Compound  Symmetry  Method  Result
Ge(SO3)2  P21/c, monoclinic  r2SCAN  valence-band separation Ev1 − Ev2 0.00 eV
NbMo6Cr  Amm2, orthorhombic  r2SCAN  modulus of elasticity in shear 114 GPa; Young's modulus E 296 GPa; negative ratio of transverse to axial strain 0.30; calculated density 9.67 g/cm^3; K 243 GPa; universal elastic anisotropy index 0.37
Zr9Mo4S  P63/mmc, hexagonal  r2SCAN  mean ε2 over 800–2500 nm (interband only, no Drude term) 50
TaFeRuZn  F-43m  r2SCAN+SOC  magnetic anisotropy constant K 4.32 MJ/m³; magneto-crystalline anisotropy energy E_MCA 1.5 meV per magnetic atom
MoCoIr2  Cmcm, orthorhombic  r2SCAN  ρλ along the worst axis 16.4 ×10⁻¹⁶ Ω m²
La12Ag5In  Immm, orthorhombic  r2SCAN  shortest Ag–Ag bond length 2.81 Å; NN La–Ag separation 3.10 Å; NN La–In separation 3.39 Å
SrCu2Sn  R-3m, rhombohedral  r2SCAN  formation energy per atom -0.3 eV atom⁻¹
Ca2Pt  Fm-3m, cubic  r2SCAN  Bader volume averaged over Ca sites 16.4 Å³; Bader volume averaged over Pt sites 50.6 Å³